Calculated properties

| Formula | System | Theory | Remark | net number of W atoms deposited per unit area per cycle at 200 °C [atoms/nm²] | net number of W atoms deposited per unit area per cycle at 300 °C [atoms/nm²] | net number of W atoms deposited per unit area per cycle at 400 °C [atoms/nm²] |
|---|---|---|---|---|---|---|
| ABC-type thermal ALD of W on W(110) (A = WBr5, B = O2, C = H2) | doses: 10 Pa for 2 s then 100 Pa for 10 s then 100 Pa for 10 s, with 5 s purges | a mean-field microkinetic model on RPBE//rev-vdW-DF2 (worse than guessing on published processes) | this model missed its lab check; saturation is unsure, as dense layers rebuild the surface; no growth of W, with solid W17O47 favoured; that may be false, as this functional puts deposition too far uphill | 0.00 | 0.00 | 0.00 |